Simulation summary

compound, case, method, remark, "log10 of the net rate per site in s⁻¹, ignoring competing reactions (150 °C)", "log10 of the net rate per site in s⁻¹, ignoring competing reactions (250 °C)", "log10 of the net rate per site in s⁻¹, ignoring competing reactions (350 °C)"
Ru(0001) (clean surface), "reaction Ru(tmm)(CO)3 → C7H5O3Ru* + H* (by C-H scission; Ru(tmm)(CO)3 = tricarbonyl(trimethylenemethane)ruthenium) at a full inhibitor layer of butanal (bound by butanal → C4H7O* + ½ H2; 3.8 per nm²), in-plane cell area 1.57 nm², pressure of the gas 10 Pa", transition-state theory on optB88-vdW//r2SCAN+rVV10, "not checked against measurements; assumes that the H is carried off; the inhibitors move aside, over an unknown barrier; with estimated vibrations", -5.1, -4.4, -3.9